We ran HSE06 on Cd2Ge2As3P in No. 5 and found that its volume is 25 Å³ per atom.
We ran HSE06 on Bi2SeS2 in No. 62 and found that its calculated least direct gap is 1.63 eV.